Computed values

At the r²SCAN level, S substituting for Co at the coincidence interface of B20 CoSi(001) with O-terminated α-quartz SiO2(0001) (one solute atom per 1.54 nm², matched at 8:7 surface cells, rotated by 0°, SiO2 strained by 2.9% and 1.8%) (remark: not checked against measurements; an idealized interface, with no sites tried inside the SiO2; the partner has distorted; the host has moments that may be an artifact; the interface was relaxed in a higher electronic state; the solute relaxes over 1 Å off that site) shows a segregation energy from a substitutional site in bulk CoSi (negative if bound) (most stable site) of -5.99 eV.